First-principles data

formula  space group  functional  volume [Å³/atom]
In3Te2S  P-3m1  DFT-r2SCAN  27.6
Hf3TaNb2C6  P-3m1, No. 164  PET-MAD-S 1.6 (machine-learned potential)  11.7